Simulation summary

Crystal & Space group & Case & Method & Remark & Result \\
\hline
AgGaSiSe$_{4}$ & I$\bar{4}$, no. 82 & Ga-on-Si antisite (Ga$_{\mathrm{Si}}$), defect formation energy minimized over growth conditions & r2SCAN+rVV10 with HSE06 band edges & further charges may be stable & formation energy with Fermi level at valence band top (charge -1) 1.16 eV \\
CsLiCdP2O7 & Pmc21 & (210) surface, ending in half a plane of O over half a plane of Cs2Li4O4, half a plane of O and O & r²SCAN & - & filled surface states above valence top 1.33 eV; empty surface states below conduction bottom 0.42 eV; tensile surface stress averaged over directions -0.3 N/m \\
W & Pm-3n & neutral W vacancy, site 6c at 0.25 0 0.5, W-rich & r²SCAN & - & unrelaxed formation energy 4.09 eV; change of net moment 0.0 μB \\
orthorhombic neodymium orthoborate(101) surface & - & outermost layer 2 O, subsurface Nd & r²SCAN & - & surface energy 0.93 J/m² \\
boron disulfide (BS$_{2}$) & P2$_{1}$/c, no. 14 & (001)-oriented surface, outermost layer BS$_{2}$, subsurface BS$_{2}$ & r2SCAN+rVV10 & - & calculated gap at face 2.62 eV \\
Dy$_{3}$Ni$_{6}$Al$_{2}$ & Im$\bar{3}$m, no. 229 & neutral Dy vacancy (V$_{\mathrm{Dy}}$), μ_Dy at the Dy-rich limit & r²SCAN & - & defect formation energy 3.39 eV \\
BaP$_{2}$(10$\bar{1}$) surface & P2$_{1}$/c, no. 14 & outermost layer half a layer of Ba, subsurface Ba and P & r2SCAN+rVV10 & - & surface energy 0.74 J/m² \\
Y$_{3}$ScO$_{6}$ & R$\bar{3}$, no. 148 & neutral O vacancy (V$_{\mathrm{O}}$), 18f site at (0.03, 0.21, 0.4), O-rich conditions & r²SCAN & - & unrelaxed formation energy 7.08 eV; change of net moment 0.0 μB \\
La2MgNiO6 & R-3 & - & r²SCAN & - & energy of formation -2.83 eV per atom \\
Ba7TeSe5 & Cmcm & (010) surface, ending in Te over 2 Se and 2 Ba & r2SCAN+rVV10 & - & tensile surface stress averaged over directions -0.6 N/m \\
Zr$_{6}$FeAl$_{2}$(10$\bar{1}$0) surface & P$\bar{6}$2m, no. 189 & outermost layer Zr, subsurface Al & r²SCAN & - & surface energy 1.76 J/m² \\
copper thiocyanate (CuSCN) & P6$_{3}$mc, no. 186 & (21$\bar{3}$0)-oriented surface, outermost layer CuSCN, subsurface CuSCN & r²SCAN & - & outer atoms move out from slab middle (Cu) -0.76 Å; outer atoms move out from slab middle (C) -0.17 Å; outer atoms move out from slab middle (N) -0.37 Å; outer atoms move out from slab middle (S) 0.17 Å \\